At the DFT-r2SCAN level, N migration by the vacancy mechanism in SiC (3C, on C's site, paired with a vacancy of C, charge +1) (remark: this method missed its lab check) shows a migration barrier (in all three dimensions) of 4.05 eV. At the RPA+ on r2SCAN's orbitals level, interstitial S (S_i) diffusion in polar orthorhombic HfO2 (+2 charge state) (remark: this method missed its lab check) shows a migration barrier (along [0 0 1]) of 1.23 eV. According to DFT-r2SCAN, interstitial Ta (Ta_i) diffusion in β-Si3N4 (+2 charge state, unpaired electrons: 3) (remark: this method missed its lab check) has a migration barrier (along [0 0 1]) of 1.79 eV. At the RPA+ on HSE06's orbitals level, interstitial N (N_i) diffusion in corundum Al2O3 (+3 charge state) (remark: r2SCAN's barrier changed by +0.36 eV from the smaller supercell to the larger, so it may not be converged in the cell's size; r2SCAN's value in the smaller cell, where this and the later corrections are taken, differs from the larger cell's by 0.36 eV; this method missed its lab check) shows a migration barrier (in all three dimensions) of 3.38 eV. According to DFT-r2SCAN, interstitial Ta (Ta_i) diffusion in wurtzite ZnO in P63mc (+5 charge state) (remark: In r2SCAN a form with the displaced host atom further from the guest, or the host further rearranged, lies up to 0.8 eV below the lowest compact form) has a migration barrier (within the (0 0 1) plane) of 1.23 eV and a upper bound on the migration barrier (in all three dimensions) of 1.44 eV. According to RPA+ on HSE06's orbitals, interstitial Hf (Hf_i) diffusion in zinc-blende ZnTe (+1 charge state, unpaired electrons: 3) (remark: The search reached its limit of time before it had tried every likely hop, so a lower path is likelier than usual; If the spin changes on the way, to 1 unpaired electrons, the barrier in r2SCAN could be as low as 0.99 eV; this method missed its lab check) has a migration barrier (in all three dimensions) of 1.70 eV. At the DFT-r2SCAN level, interstitial Ni (Ni_i) diffusion in zinc-blende BN (neutral) (remark: this method missed its lab check) shows a migration barrier (in all three dimensions) of 1.31 eV.